DFT results

At the PBEsol on HSE06 geometries level, Si on Hf's site next to a vacancy of O in HfO2 [Pca21] (charge +1, spin 1/2, on the O site with 4 Hf at a mean 2.18 Å, about C1 symmetry, nucleus: O with 4 Hf at 2.12 to 2.32 Å, 4.11 Å from the atom with the most spin) (remark: the electron may be partly the host's own) shows an isotropic ¹⁷O hyperfine coupling a of -4.96 MHz, an axial ¹⁷O hyperfine coupling b (A∥ = a + 2b) of -2.49 MHz and a net spin on the atom (in its Voronoi cell) of 0.045 electrons.
According to DD-PBE0 on HSE06 geometries, a nearest-neighbor Ge_Zr–Ge_Zr pair in monoclinic zirconium oxide [#14] (charge -1, spin 1/2, about C1 symmetry, nucleus: O with 3 Zr at 2.13 to 2.24 Å and 1 Ge at 2.41 Å, 2.41 Å from the atom with the most spin) (remark: this charge is never the stable one) has an isotropic ¹⁷O hyperfine coupling a of -48.6 MHz, an axial ¹⁷O hyperfine coupling b (A∥ = a + 2b) of -12.2 MHz, a quadrupole coupling eQVzz/h of ¹⁷O of -0.78 MHz and a net spin on the atom (in its Voronoi cell) of 0.086 electrons.
According to PBEsol on HSE06 geometries, F on O's site next to Zn on Al's site in α-Al2O3 [R-3c] (charge +1, spin 1/2, about C1 symmetry, nucleus: O with 4 Al at 1.87 to 2.03 Å, 2.51 Å from the atom with the most spin) has an isotropic ¹⁷O hyperfine coupling a of -8.31 MHz, an axial ¹⁷O hyperfine coupling b (A∥ = a + 2b) of -20.1 MHz, a quadrupole coupling eQVzz/h of ¹⁷O of -1.03 MHz and a net spin on the atom (in its Voronoi cell) of 0.125 electrons.